First-principles data

Q: What does r2SCAN+D3(BJ) give for B2NP (#35) (external pressure of 2 GPa)?
A: The longest distance from B to its first shell of neighbours is 1.546 Å and the change in volume is -5.926 %.